Q: What does rev-vdW-DF2//r2SCAN+rVV10 give for a neutral S atom on Si's site in H-passivated Si(001)-(2×1) (surface supercell of 2.36 nm²) (remark: r2SCAN+rVV10 missed its lab check)?
A: The segregation energy from the ninth atomic layer to the third atomic layer (between the dimer rows) (negative if favourable) is 0.16 eV, the segregation energy from the ninth atomic layer to the fourth atomic layer (between the dimer rows) (negative if favourable) is 0.06 eV, the segregation energy from the ninth atomic layer to the fourth atomic layer (under a dimer row) (negative if favourable) is 0.04 eV, the segregation energy from the ninth atomic layer to the sixth atomic layer (negative if favourable) is 0.00 eV and the segregation energy from the ninth atomic layer to the top atomic layer, with that site's H gone to the gas as ½ H2 (negative if favourable) is -1.08 eV.

Task: estimate the r2SCAN+rVV10 result for a neutral Ge atom on Si's site in clean Si(001)-(2×1) whose top two atomic layers are Ge (surface supercell of 2.36 nm²) (remark: this method missed its lab check).
Answer: segregation energy from the ninth atomic layer to the third atomic layer (between the dimer rows) (negative if favourable) -0.03 eV, segregation energy from the ninth atomic layer to the third atomic layer (under a dimer row) (negative if favourable) -0.02 eV, segregation energy from the ninth atomic layer to the fourth atomic layer (between the dimer rows) (negative if favourable) -0.03 eV, segregation energy from the ninth atomic layer to the fourth atomic layer (under a dimer row) (negative if favourable) 0.02 eV and segregation energy from the ninth atomic layer to the sixth atomic layer (negative if favourable) 0.00 eV

Task: estimate the RPBE//r2SCAN+rVV10 result for a neutral Al atom on Si's site in clean Si(001)-(2×1) whose top two atomic layers are Ge (surface supercell of 2.36 nm²) (remark: r2SCAN+rVV10 missed its lab check).
Answer: segregation energy from the ninth atomic layer to the third atomic layer (between the dimer rows) (negative if favourable) -0.73 eV, segregation energy from the ninth atomic layer to the fourth atomic layer (between the dimer rows) (negative if favourable) -0.46 eV, segregation energy from the ninth atomic layer to the fourth atomic layer (under a dimer row) (negative if favourable) -0.31 eV and segregation energy from the ninth atomic layer to the sixth atomic layer (negative if favourable) -0.17 eV